Computed values

r2SCAN ΔSCF on r2SCAN+rVV10 geometries run on amorphous HfO2 surface at a coverage of 6.7 F atoms per nm², Cl atom (bonded to Si, and to Hf of the surface) of intact adsorbed SiCl4, θ = 0.84 nm⁻² (remark: not checked against measurements; one small patch, and a learned potential made the glass; the surface is metastable, as it has a lower form; at best metastable, as a reacted form is lower) finished: chemical shift ΔEb of the chlorine 2p3/2 binding energy relative to chlorine bonded to silicon in SiCl4 vapour = -0.05 eV, Cl 2p3/2 binding-energy shift excluding final-state relaxation, relative to Cl bound to Si in gaseous SiCl4 = 1.21 eV, final-state contribution to the Cl 2p3/2 core-level shift relative to Cl bonded to Si in gas-phase SiCl4 = -1.26 eV